When a neutral Nb vacancy in HfNbS4 in P-3m1 (24-atom cell, from the pure elements) is calculated with PET-OMAD-S (machine-learned potential) (remark: doubtful: it includes the strain energy of another functional's geometry), the defect formation energy is 4.98 eV.
We ran DFT (PBE) on a neutral Rh_Ru center (next to 12 Ru) in Ru3Rh in P-6m2 (36-atom supercell, Ru-rich conditions) and found that its defect formation energy is 0.18 eV.
When a neutral Na vacancy (site 2 of 2) in Na2PS3 in C2/m (36-atom cell, from the pure elements) is calculated with DFT (PBEsol), the defect formation energy is 3.11 eV.
We ran PET-MAD-S 1.6 (machine-learned potential) on a neutral Te_Se center (3-fold site) in SnGe3Se2Te2 in Pm (pure-element reservoirs, 32-atom supercell) and found that its defect formation energy is 0.40 eV.
When a neutral Co vacancy in MgCo2O4 in Fd-3m (28-atom cell, from the pure elements) is calculated with r2SCAN+rVV10 (remark: doubtful: it includes the strain energy of another functional's geometry), the defect formation energy is 4.84 eV.
When a neutral V_Ti center in Zn2TiO4 (zinc orthotitanate) in P4322 (pure-element reservoirs, 28-atom supercell) is calculated with r2SCAN meta-GGA, the defect formation energy is 14.53 eV.
When a neutral V_Ti center (site 1 of 2) in BaSr2Ti3O9 in P-3m1 (pure-element reservoirs, 30-atom supercell) is calculated with r2SCAN meta-GGA, the defect formation energy is 15.87 eV.
We ran DFT (PBEsol) on a neutral Cu-on-Si antisite in ZrCuSiAs in P4/nmm (32-atom cell, from the pure elements) and found that its defect formation energy is 1.00 eV.
We ran AM05 on a neutral Hg vacancy in CsCl-type LiHg in Pm-3m (32-atom cell, Hg-rich) and found that its defect formation energy is 1.64 eV.
We ran SevenNet-l3i5 (machine-learned potential) on a neutral V_Cu center in LiYCu4 in F-43m (pure-element reservoirs, 24-atom supercell) and found that its defect formation energy is 1.07 eV.
We ran PBE+D3(BJ) on a neutral H_i center in WMoTe4 in P21/m (pure-element reservoirs, 24-atom supercell) and found that its defect formation energy is 0.43 eV.
When a neutral V_Mg center in rock-salt magnesium oxide (54-atom supercell, Mg-rich conditions) is calculated with PET-OMat-S (machine-learned potential), the defect formation energy is 7.84 eV.
We ran WC on a neutral La_Al center in LaAlSi in I41md (pure-element reservoirs, 30-atom supercell) (remark: doubtful: it includes the strain energy of another functional's geometry) and found that its defect formation energy is 2.45 eV.
We ran r2SCAN meta-GGA on a neutral O_i center in VIr3 in Pm-3m (32-atom supercell, V-rich conditions) and found that its defect formation energy is 1.81 eV.
When a neutral V_O center in antifluorite lithium oxide (48-atom supercell, Li-rich conditions) is calculated with MS2 (remark: doubtful: it includes the strain energy of another functional's geometry), the defect formation energy is 0.89 eV.
When a neutral Zn_Mg center in MgZnO2 in P3m1 (-1.5% biaxial (0001) strain, 36-atom supercell, elemental reference states) is calculated with WC (remark: doubtful: it includes the strain energy of another functional's geometry), the defect formation energy is 2.37 eV.
We ran SevenNet-0 (machine-learned potential) on a neutral H_i center in TaWMo4P6 in Pmm2 (pure-element reservoirs, 24-atom supercell) and found that its defect formation energy is 0.98 eV.
We ran PBE+D3(BJ) on a neutral Ga_Al center in Ga3AlN4 in P-43m (pure-element reservoirs, 32-atom supercell) (remark: doubtful: it includes the strain energy of another functional's geometry) and found that its defect formation energy is 1.82 eV.
When a neutral Li_i center in rock-salt yttrium antimonide in Fm-3m (32-atom supercell, Y-rich conditions) is calculated with LAK (remark: doubtful: it includes the strain energy of another functional's geometry), the defect formation energy is 0.40 eV.
When a neutral Pt interstitial in Pt in Fm-3m (27-atom cell, from the pure elements) is calculated with GFN1-xTB (tight binding), the defect formation energy is 3.51 eV.
When a neutral O vacancy (next to 1 Nb and 1 Ta) in TaNbO5 in Pmc21 (28-atom cell, from the pure elements) is calculated with SevenNet-0 (machine-learned potential), the defect formation energy is 4.35 eV.
When a neutral Mo vacancy in NbMoS2Se2 in P-6m2 (24-atom cell, from the pure elements) is calculated with PBE+D3(BJ), the defect formation energy is 5.17 eV.
We ran RPBE on a neutral In_Al center (site 2 of 3) in InAl3O6 in Cm (pure-element reservoirs, 30-atom supercell) (remark: doubtful: it includes the strain energy of another functional's geometry) and found that its defect formation energy is 4.26 eV.
When a neutral Cd_Pd center in La2Pd2Cd in P4/mbm (pure-element reservoirs, 30-atom supercell) is calculated with DFT (PBEsol), the defect formation energy is 1.30 eV.
We ran PW91 on a neutral V_In center (site 1 of 3) in In3AlN4 in P3m1 (pure-element reservoirs, 32-atom supercell) (remark: doubtful: it includes the strain energy of another functional's geometry) and found that its defect formation energy is 5.99 eV.
We ran MACE-MPA-0 (machine-learned potential) on a neutral V_O center in CaO (calcium oxide) in I4/mmm (+3% biaxial (001) strain, 32-atom supercell, O-rich conditions) and found that its defect formation energy is 6.33 eV.
We ran r2SCAN+D4 on a neutral V_Li center in lithium-intercalated graphite (LiC6) (42-atom supercell, Li-rich conditions) (remark: doubtful: it includes the strain energy of another functional's geometry) and found that its defect formation energy is 0.34 eV.
We ran DFT-LDA on a neutral Al vacancy (site 1 of 3) in Al5B2P7 in Cm (28-atom cell, from the pure elements) (remark: doubtful: it includes the strain energy of another functional's geometry) and found that its defect formation energy is 3.48 eV.
We ran PET-OMat-S (machine-learned potential) on a neutral Cl-on-Br antisite in Au2ClBr in I41md (under -2.4% of biaxial strain in the (001) plane, 32-atom cell, from the pure elements) and found that its defect formation energy is -0.28 eV.
We ran r2SCAN meta-GGA on a neutral V_Zr center in ZrN (zirconium nitride) in P63/mmc (36-atom supercell, Zr-rich conditions) and found that its defect formation energy is 4.18 eV.
When a neutral C vacancy (site 1 of 6) in PbSi5C6 in P3m1 (36-atom cell, from the pure elements) is calculated with WC (remark: doubtful: it includes the strain energy of another functional's geometry), the defect formation energy is -2.23 eV.
We ran optB86b-vdW on a neutral V_Ge center (next to 4 Ge) in SnGe4C in P3m1 (pure-element reservoirs, 24-atom supercell) (remark: doubtful: it includes the strain energy of another functional's geometry) and found that its defect formation energy is 0.08 eV.